Computed values

crystal & symmetry & system & method & remark & result \\
\hline
MoWNb (0 1 0) surface & Fmm2 & film thickness 11.3 Å & DFT (PBEsol) & - & average nearest-neighbour interatomic distance 2.701 Å; extent of the slab's atomic coordinates along the surface normal 9.058 Å; separation of the closest pair of atoms 2.665 Å \\
SnGeO4 & Cmmm & (010) surface, 6.6 Å film & DFT (PBE) & - & EA 6.61 eV \\
WNbS2Se2 & P3m1 & Bi substituting for Se (next to 3 Nb), 25% Bi & optB88-vdW & - & near-Fermi-level density of states (DOS, window half-width ≈ 0.4 eV) 0.317 states/eV per atom \\
WMo3S8 & Cm & - & PBE+D3(BJ) & doubtful: it relaxed to a cell whose proportions differ from the given one's by over 8% & calculated largest spacing between adjacent energy levels near the Fermi level 0.802 eV; calculated energy gap between occupied and unoccupied states 0.802 eV \\
marcasite-type RuSb$_2$ & Pnnm & neutral N interstitial, biaxially strained by +0.8% in the (001) plane, supercell of 24 atoms, ruthenium-rich & DFT (PBE) & - & energy of formation 2.53 eV \\
GeBiSbTe4 & - & Si_Sb defect in a sheet, substituted fraction x = 1/4 & DFT (PBEsol) & doubtful & E$_{vac}$ − E$_F$ 5.04 eV \\
Li$_2$Sb$_2$Se$_3$S & P1 & - & PET-OMat-S (machine-learned potential) & - & Debye temperature from elastic constants 198.3 K \\
ZrHf$_2$Se$_6$ & - & atomically thin sheet & PW91 & - & EA 5.07 eV \\
SnTiSr$_2$O$_6$ & P4/mmm & - & rSCAN & doubtful & harmonic mean of the directional hole effective masses 1.164 mₑ \\
AuSr$_2$C (0 0 1) surface & Cmcm & film thickness 10.0 Å & DFT (PBE) & - & near-Fermi-level density of states (DOS, window half-width ≈ 0.2 eV) 1.160 states/eV per atom \\
InAlB$_3$N$_5$ & Cm & - & PET-OMAD-S (machine-learned potential) & - & aggregate shear-wave velocity V$_S$ 5.416 km s⁻¹; Debye temperature from elastic constants 889.4 K \\
NiRuGeSi (0 0 1) surface & P2$_1$ & film thickness 4.8 Å & DFT (PBE) & - & calculated band gap 0.00 eV \\
In3AsSb2 & Cm & neutral Sb vacancy, 30-atom cell, from the pure elements & DFT (PBEsol) & doubtful: it includes the strain energy of another functional's geometry & energy of formation 2.35 eV \\
SnCdPAs & R3m & - & PET-OMAD-S (machine-learned potential) & - & formation enthalpy 0.01 eV atom⁻¹ \\
Zn$_2$MgO$_3$ & R3 & In substituting for Zn (site 2 of 2), site fraction 1/8 & DFT (PBEsol) & - & substitutional energy 1.03 eV \\
Ge$_2$Si (1 0 0) surface & I-4m2 & film thickness: 8.0 Å, termination: H & DFT (PBE) & - & surface formation energy with respect to the bulk and H$_2$ molecules 0.272 J/m² \\